DFT results

| compound | system | method | remark | result |
|---|---|---|---|---|
| a Zn vacancy near the interface of amorphous HfO2 on amorphous InGaZn4O7 | 2.2 Å into the amorphous InGaZn4O7 from interface 1 | HISS | one site in one model; the defect moves or rebonds away from this site; includes a wider rearrangement of the stack; the same calculation in HSE06 missed its lab check | +2/+1 CTL referenced to the VBM of amorphous InGaZn4O7 1.67 eV; +1/-2 CTL referenced to the VBM of amorphous InGaZn4O7 1.99 eV |
| interstitial N near the a-Al2O3/a-InGaZn4O7 interface | in a-InGaZn4O7, 1.7 Å from interface 1, nearest neighbours 1 Al + 2 O (q = +3) and 1 O + 3 Zn (q = -1) | r2SCAN meta-GGA | one site in one model; a metastable level in HSE06; the glass itself may hold the carrier; its depth differs with its charge; the same calculation in HSE06 missed its lab check | +1/0 CTL referenced to the VBM of amorphous InGaZn4O7 1.24 eV |